We ran HISS+SOC on the ordered Ga0.2Al0.8As0.4Sb0.6 (010) surface [Cm] (6.3 Å slab) and found that its ionization potential is 5.62 eV.

We ran r2SCAN on a 2D form of Bi3SbGa2Te9 [Cm] (1L) (remark: doubtful) and found that its ionization potential is 5.10 eV.

When the mercuric sulfide (100) surface [Pmn2_1] (15.3 Å slab) is calculated with LAK, the ionization potential is 5.75 eV. Experiment gives HgS (phase not stated) an ionisation energy of 5.9 eV (photoelectric threshold).

When the ScKSe2 (11-20) surface [R-3m] (9.9 Å slab) is calculated with r2SCAN, the ionization potential is 4.58 eV.

When the sodium bismuthide (10-11) surface [P-3c1] (10.3 Å slab) is calculated with HSE06, the ionization potential is 3.48 eV.

When the (010) surface of Ba3SiI2 [Fddd] (3.5 Å film) is calculated with HSE06, the ionization potential is 2.83 eV.

When a Ga_In center (site 1 of 4) in a sheet of ordered InSe0.75S0.25 (doped with 6.25% gallium) is calculated with HSEsol+SOC (remark: doubtful), the ionization potential is 6.49 eV.

When the RhKTe2 (11-20) surface [R3m] (10.2 Å slab) is calculated with r2SCAN, the ionization potential is 3.66 eV.

When the ordered Mg0.25Cd0.75S0.25Te0.75 (11-20) surface [P3m1] (6.7 Å slab) is calculated with r2SCAN, the ionization potential is 5.74 eV.

When a slab model of the (0001) surface of germanium(IV) nitride (~8 Å thick, outermost N replaced by P) is calculated with HSE06, the ionization potential is 6.54 eV.

When the TiNaCs2Cl6 (110) surface [Fm-3m] (7.3 Å slab) is calculated with HSE06, the ionization potential is 5.86 eV.

We ran PBEsol on the ordered GaP0.5Sb0.5 (11-20) surface [P3m1] (4.1 Å slab) and found that its ionization potential is 5.40 eV.

When the ordered Ga0.2Al0.8P0.4As0.6 (100) surface [I-4m2] (4.0 Å slab) is calculated with HSE06, the ionization potential is 6.11 eV.

When a sheet of UO2Br is calculated with optB86b-vdW+U+SOC, the ionization potential is 7.40 eV.

We ran r²SCAN+D3(BJ)-ATM on the VK2Br6 (110) surface [C2/m] (11.7 Å slab) and found that its ionization potential is 6.29 eV.

When a sheet of Sc2O2ClBr [Pmm2] (2 layers) is calculated with r²SCAN+D3(BJ) (remark: doubtful), the ionization potential is 7.77 eV.

We ran HSE06 on the CrTl2NaCl6 (11-20) surface [P-3m1] (13.8 Å slab) and found that its ionization potential is 7.76 eV.

When a 2D form of HgPH3 [P2_1/m] (3 layers thick) is calculated with TASK, the ionization potential is 4.99 eV.

We ran rSCAN on a sheet of alpha-MgCl2 [R-3m] (2 layers) and found that its ionization potential is 8.66 eV.

When a 2D form of TeSe2 is calculated with WC, the ionization potential is 5.38 eV.

We ran r2SCAN on the Mn2PbCl6 (11-20) surface [P-31m] (9.7 Å slab) and found that its ionization potential is 6.43 eV.

We ran HSE06 on the (010) surface of Y2ScAlO6 [P21/c] (11.1 Å film) and found that its ionization potential is 7.03 eV.

When the lead diselenide (100) surface [I4/mcm] (6.4 Å slab) is calculated with HISS+SOC, the ionization potential is 5.39 eV.

When the AuK5I4 (001) surface [I4/mmm] (17.3 Å slab) is calculated with HSEsol, the ionization potential is 5.50 eV.

When a 2D form of PbInClI2 [Cmcm] (3 layers thick) is calculated with r²SCAN+rVV10, the ionization potential is 5.58 eV.

When the NbNaK2O4 (100) surface [I-4] (11.4 Å slab) is calculated with HSE06, the ionization potential is 5.91 eV.

When a S_Br center (next to 2 Ca and 1 Mn) in a sheet of MnCa2Br6 (on 1 of 18 sublattice sites) is calculated with r2SCAN (remark: doubtful), the ionization potential is 6.92 eV.

We ran optB88-vdW on a 2D form of ordered W0.5Mo0.5S2 [Cmm2] (4 layers thick) and found that its ionization potential is 5.45 eV.

When the Cu2TlKCl4 (100) surface [I222] (11.0 Å slab) is calculated with HSE06, the ionization potential is 6.86 eV.

When the (100) surface of CuAsSe2 [Pna21] (3.8 Å film) is calculated with HISS, the ionization potential is 6.01 eV.

When a Pb_Sn center (next to 4 S and 2 Se) in a sheet of Sn2HfS3Se3 (doped with 16.7% lead) is calculated with HISS, the ionization potential is 7.00 eV.

We ran HSE06 on the AgLuCs2F6 (110) surface [Fm-3m] (12.9 Å slab) and found that its ionization potential is 7.11 eV.